Simulation summary

Q: What does HSE give for an Au(Ge) center in diamond-cubic Ge (space group #227) (at the measured lattice, charge -2, spin 1/2, about Cs symmetry, nucleus: Ge with 4 Ge at 2.45 to 2.46 Å, 2.45 Å from the atom with the most spin, mean of 2 alike) (remark: sensitive to the k-mesh)?
A: The Voronoi spin population of the atom is 0.031 electrons, the spin-up minus spin-down s occupation in the atom's PAW sphere is 0.003 electrons, the net p-electron spin within the atom's projector augmented-wave sphere is 0.011 electrons and the d-orbital spin population in the atom's PAW sphere is 0.003 electrons.

Q: What does transition-state theory on rev-vdW-DF2//r2SCAN+rVV10 give for the etch step (*O)SiF3 + HCl(g) + H2O(g) → *OH + H2O(g) + SiClF3(g) (HCl breaking the last Si-O back bond, with H2O as the proton's relay; once the site has reacted with 1 HF) on α-quartz SiO2(0001) with 9.7 geminal silanols per nm² (1.44 nm² cell) (remark: r2SCAN+rVV10 missed its lab check on barriers; a proton is already shared or passed in the adsorbed state; the products lie above the transition state)?
A: The decadic logarithm of the barrier-crossing rate constant in s⁻¹ from the adsorbed state at 250 °C is -1.3.

Task: estimate the DD-PBE0 on HSE06 geometries result for Cr on Sn's site in rutile SnO2 (space group P42/mnm) (charge +1, spin 1/2, about D2h symmetry, nucleus: Sn with 6 O at 2.04 to 2.12 Å, 3.17 Å from the atom with the most spin, mean of 2 alike) (remark: the ground state is unsure; the isotropic part lacks core polarization).
Answer: a_iso(¹¹⁹Sn) -373 MHz and anisotropic part (A∥ − a)/2 of the ¹¹⁹Sn hyperfine interaction -11.2 MHz

Task: estimate the PBEsol ΔSCF on r2SCAN+rVV10 geometries result for a surface Pt atom (bonded to H and 9 Pt; level with the adsorbate-free surface's top heavy atom; one of 3 alike) beside adsorbed atomic H on clean Pt(111) surface (adsorption density 0.94 nm⁻²).
Answer: BE(Pt 4f7/2) relative to the Fermi edge with single-line experimental calibration 70.82 eV and Pt 4f7/2 relative binding energy (substrate line set to zero) -0.24 eV

Q: What does r²SCAN give for the Va(Zn)–W(In) center in indium gallium zinc oxide (InGaZnO4) (space group #10) (ordered cation arrangement, at the In site with 6 O nearest neighbours, mean distance 2.19 Å, net magnetization 0 μB in charge state +1 and 1 μB in charge state 0) (remark: one charge would lose its carrier to a band; from an extrapolated curve; such values missed their lab check)?
A: The Franck–Condon relaxation energy in charge state 0 after a vertical transition from charge state +1 is 0.75 eV and the dimensionless Huang–Rhys coupling constant S for the defect relaxing in charge state 0 from its charge +1 geometry is 17.

Q: What does r²SCAN give for a germanium vacancy (V_Ge) in the vicinity of the Ge(001)-GeO2 interface (d = 5.1 Å into Ge from interface 1, 4 bonded Ge neighbours) (remark: one site in one model; not converged with the cell's size; the same calculation in HSE06 missed its lab check)?
A: The ε(-1/-2) − E_VBM, Ge is 0.07 eV.

Task: estimate the HSE06 on r2SCAN geometries result for an O atom (bonded to 2 In, 1 Ga and 1 Zn; 3.59 Å from the defect) at interstitial H (charge -1; as H on metal; nearest metals Ga at 1.6 Å, Zn at 2.4 Å, Ga at 2.8 Å, Zn at 2.9 Å and Ga at 3.0 Å) in amorphous oxide with a metal composition of In:Ga:Zn = 1:4:1 (remark: such values missed their lab check; a learned potential made the glass; usually not the lowest form at this charge).
Answer: C_Q(¹⁷O) 2.16 MHz

Task: estimate the r²SCAN result for an O atom (bonded to 3 In and 1 Ga; 2.84 Å from the defect) at an O vacancy holding one H (charge -1; as H on metal; the missing O was bonded to 3 In; nearest metals In at 1.4 Å, In at 2.2 Å, In at 2.6 Å, In at 3.6 Å and Ga at 3.8 Å) in amorphous oxide with a metal composition of In:Ga:Zn = 4:1:1 (remark: not checked against measurements; a learned potential made the glass; metals trap two of the electrons, and in HSE06 such forms are almost never as stable as charge +1; includes a lasting rearrangement of the glass; without the cell's charged background, about 0.2 eV higher per unit of positive charge; with the core hole its sign may differ).
Answer: initial-state O 1s core-level binding energy shift relative to the O average in the defect-free film 0.33 eV and initial-state ΔBE(O 1s) vs. the same atom without the defect 0.08 eV

Q: What does RPBE//rev-vdW-DF2 give for SiCl3F* dissociation to SiCl2F* + Cl* on the CoSi2(110) surface exposing both Co and Si (remark: not checked against measurements)?
A: The surface reaction energy ΔE, each adsorbate in its own cell is -0.47 eV.

Q: What does PBE0-D3(BJ)/SMD//B3LYP-D4 give for the aqueous cleavage of the Si-H bond of SiH(SiH3)2-H (a cluster model of silicon) by HF (no further explicit waters, etchant at 1 mol/L, direct path with no adduct) (remark: this method missed its lab check)?
A: The G_rel of the reactant complex (RC) at 25 °C, with the infinitely separated reactants set to zero is 18.1 kJ mol⁻¹, the ΔG‡ vs. separated reactants (Si–F formation, Si–H cleavage, H transfer, 25 °C) is 168.7 kJ mol⁻¹ and the G_rel of the product complex (25 °C, reference: infinitely separated reactants) is -52.3 kJ mol⁻¹.

Task: estimate the rev-vdW-DF2 on r2SCAN+rVV10 geometries result for the reaction S-S + H2O → S-OH + H-S of one molecule with one S-S bond in GeS2 in non-crystalline form (at one 2.05 Å bond picked for a low product, with the attacked S bonded to 2 S, and the leaving S to 1 S and 1 Ge at an angle of 98° to the bond) (remark: not checked against measurements; a learned potential made the glass).
Answer: insertion energy of the intact molecule from the gas phase to a site beside the bond in the empty glass -0.43 eV

Q: What does r2SCAN+rVV10 give for polar orthorhombic HfO2 (space group Pca2_1) with 3.12% of the cations replaced by Ca and 6.25% by Ta (stress-free cell, one SQS of composition Hf29Ta2CaO64, uniform +P to -P reversal, polar ↔ spacer layers) (remark: another path to the same state is lower)?
A: The transition-state cell volume normalised by the number of cation sites is 35.28 Å^3 and the calculated bandgap energy (at the transition state) is 4.64 eV.

Q: What does ωB97M-V/C-PCM//B3LYP-D4 give for the aqueous cleavage of the Sc-N bond of ScCl2(H2O)-NHSc(OH)2(H2O) (a cluster model of ScN) by H2O2 (keeping its O-O bond) (3 further explicit waters, etchant at 1 mol/L, a path on which the metal first binds the new group) (remark: this method missed its lab check; in ωB97M-V/SMD it lies below a neighboring minimum, so is no barrier from that side; includes the metal's uptake of water; the metal may hold too few waters; forms with a further bridge, which can be much lower, were left out)?
A: The ΔG of TS2 vs. separated reactants (H transfer, 25 °C) is -140.9 kJ mol⁻¹.

Task: estimate the r²SCAN result for an O atom (bonded to 2 Ga and 1 Zn; 2.47 Å from the defect) at an O vacancy holding one H (charge -1; as H on metal; the missing O was bonded to 3 Ga; nearest metals Ga at 1.7 Å, Ga at 1.8 Å, Ga at 2.2 Å, Zn at 2.9 Å and Ga at 3.1 Å) in amorphous Ga-Zn-O with Ga:Zn = 2:1 (remark: not checked against measurements; a learned potential made the glass; metals trap two of the electrons; without the cell's charged background, about 0.2 eV higher per unit of positive charge; with the core hole its sign may differ).
Answer: initial-state O 1s core-level binding energy shift relative to the O average in the defect-free film -0.07 eV and initial-state ΔBE(O 1s) vs. the same atom without the defect -0.28 eV

Task: estimate the HSE result for Ta on Hf's site in HfO2 (space group Pca21) (charge -1, spin 1, about C1 symmetry, nucleus: Ta with 7 O at 2.12 to 2.31 Å, part of the defect and with the most spin) (remark: transition-metal guests' couplings missed their lab check; the electron may be partly the host's own; the orbital term is left out, and may be large; the isotropic part lacks core polarization; in a test radical the isotropic part was over 25% off the all-electron value).
Answer: axial component b of the ¹⁸¹Ta hyperfine tensor (A∥ = A_iso + 2b) 16.1 MHz

Task: estimate the HSE06+D3(BJ) result for an O vacancy near the interface of amorphous Al2O3 on monolayer WSe2 (2.1 Å into the amorphous Al2O3 from interface 1, at a site bonded to 3 Al, Fermi level at the VBM of monolayer WSe2, against O2 molecules) (remark: one site in one model; not converged with the cell's size; a lower structure may be missing; not checked against measurements).
Answer: E_f (q = +2) 2.62 eV

Task: estimate the GGA-PBEsol result for the band of the N-H stretch of NH bonded to three Ru (one mode per cell) at the reacting site after the step NH2* → NH* + H* (earlier: NH2 is adsorbed alone) on clean Ru(0001) surface (simulation cell of 1.0 nm²) (remark: not checked against measurements; the product may have lower forms).
Answer: IR intensity per cell with the field normal to the surface 27 km/mol

Q: What does HSE06 ΔSCF on r2SCAN geometries give for an O atom (of a hydroxyl; neighbours Ga at 2.09 Å (which has 4 O), In at 2.40 Å (6 O), In at 2.40 Å (6 O); H at 0.973 Å; 0.97 Å from the defect) at interstitial H (charge -1; as a hydroxyl; nearest metals Ga at 2.6 Å, In at 2.6 Å, In at 2.6 Å, Ga at 3.1 Å and In at 3.2 Å) in amorphous In-Ga-O with In:Ga = 1:1 (remark: a learned potential made the glass; it may ionize in a larger cell; metals trap two of the electrons, and in HSE06 such forms are almost never as stable as charge +1; includes a lasting rearrangement of the glass; without the cell's charged background, about 0.2 eV higher per unit of positive charge)?
A: The EB(O 1s) − ⟨EB(O 1s, defect-free film)⟩ is 0.64 eV.

Task: estimate the ωB97M-V/SMD//B3LYP-D4 result for H3PO4-induced splitting of Al(OH)F(H2O)-NHAl(OH)2(H2O) (AlN model cluster) at its Al–N bond under aqueous conditions (with 3 extra explicit water molecules and 1 M etchant, route where the new group first attaches to the metal) (remark: this method missed its lab check; includes the metal's uptake of water; the metal may hold too few waters; forms with a further bridge, which can be much lower, were left out).
Answer: electronic energy of the pre-reaction complex with respect to the separated reactants -116.1 kJ mol⁻¹, electronic energy of the first transition state (Al-O bond formation) relative to the separated reactants -104.8 kJ mol⁻¹, electronic energy of the uncleaved intermediate with a new non-water group attached to the metal, relative to the sum of the isolated reactant energies -166.3 kJ mol⁻¹ and electronic energy of the product complex relative to the isolated reactants -207.4 kJ mol⁻¹

Task: estimate the DD-PBE0 on HSE06 geometries result for the Hf(Al)–F(O) center in sapphire (Al2O3) (charge +1, spin 1/2, about C1 symmetry, nucleus: Al with 5 O at 1.77 to 2.03 Å, 2.8 Å from the atom with the most spin).
Answer: Voronoi spin population of the atom 0.120 electrons

Task: estimate the r²SCAN result for an O vacancy with added H near the interface of amorphous HfO2 on amorphous InGaZnO4 (1.9 Å into the amorphous HfO2 from interface 1) (remark: one site in one model; includes a wider rearrangement of the stack; a lower structure may be missing; the passivant doesn't stay bonded at the defect; not checked against measurements).
Answer: hydrogen binding energy with respect to interstitial H 5.6 Å into amorphous HfO2 (positive = bound), Fermi level at the valence-band maximum of amorphous InGaZnO4 0.36 eV and hydrogen binding energy with respect to interstitial H 5.6 Å into amorphous HfO2 (positive = bound), Fermi level at the conduction-band minimum of amorphous InGaZnO4 0.36 eV

Q: What does HSE give for the Ge(Si)–C(Si) center in beta-Si3N4 (charge +1, spin 1/2, about C1 symmetry, nucleus: Si with 4 N at 1.72 to 1.74 Å, 3.34 Å from the atom with the most spin) (remark: the isotropic part lacks core polarization)?
A: The ²⁹Si principal hyperfine coupling constant (smallest in magnitude) is 2.22 MHz, the intermediate-magnitude principal value of the ²⁹Si hyperfine tensor is 3.97 MHz and the ²⁹Si HF tensor principal value Aii (largest in magnitude) is 4.09 MHz.

Task: estimate the HSE result for an Ag(In) center in c-In2O3 (charge +1, spin 1/2, on the In site with 6 O at a mean 2.18 Å, about Ci symmetry).
Answer: total spin population on the Ag atoms 0.29 electrons, total spin population on the In atoms -0.01 electrons and total spin population on the O atoms 0.72 electrons

Task: estimate the r2SCAN on HSE06 geometries result for the C(O)–C(O) center in baddeleyite (ZrO2) (charge -1, spin 1/2, on the O site with 4 Zr at a mean 2.21 Å and the O site with 3 Zr at a mean 2.09 Å, about C1 symmetry, nucleus: C with 1 C at 1.44 Å and 4 Zr at 2.14 to 2.41 Å, part of the defect, 1.44 Å from the atom with the most spin) (remark: this charge is never the stable one; in a test radical the isotropic part was over 25% off the all-electron value).
Answer: carbon-13 contact hyperfine coupling 5.35 MHz and dipolar ¹³C hyperfine coupling constant T (A∥ = a_iso + 2T) 14.8 MHz